First-principles data

chromium gallium carbide MAX phase; LDA; ΔH<sub>f</sub> -0.2 eV atom⁻¹
orthorhombic ScIn<sub>2</sub>S<sub>4</sub> in Imma, orthorhombic; r2SCAN; ΔH<sub>f</sub> -1.2 eV atom⁻¹
monoclinic GdTa<sub>3</sub>O<sub>9</sub> in P2<sub>1</sub>/m, monoclinic; r2SCAN; ΔH<sub>f</sub> -3.3 eV atom⁻¹
orthorhombic BaRhSn<sub>4</sub> in Cmcm, orthorhombic; r2SCAN; ΔH<sub>f</sub> -0.5 eV atom⁻¹
orthorhombic BaIn<sub>2</sub>Te<sub>4</sub> in Cccm, orthorhombic; r²SCAN+rVV10; ΔH<sub>f</sub> -1.0 eV atom⁻¹
rhombohedral SrSn<sub>2</sub>P<sub>2</sub> in R-3m, rhombohedral; HSE06; ΔH<sub>f</sub> -0.5 eV atom⁻¹
orthorhombic Tb<sub>4</sub>GeSi<sub>3</sub> in Pmm2, orthorhombic; r2SCAN; ΔH<sub>f</sub> -0.9 eV atom⁻¹
cubic ErBe<sub>13</sub> in Fm-3c, cubic; r2SCAN; ΔH<sub>f</sub> -0.2 eV atom⁻¹